PBE+D3(BJ) gives Hf2SSeTe2 (Pm, #6) a lattice constant a of 6.324 Å, a lattice constant b of 3.764 Å, a lattice constant c of 6.522 Å, a density of 7.736 g/cm³, a mean distance to the nearest neighbour of 2.667 Å and a β of the conventional cell of 90.12 °.
PBE predicts that Al$_{\mathrm{Zn}}$ in β′-CuZn (1 in 16) has a lattice constant a of 2.959 Å, a mean distance from the doped site to its 8 nearest neighbours of 2.557 Å and a change in volume per atom of 0.149 %.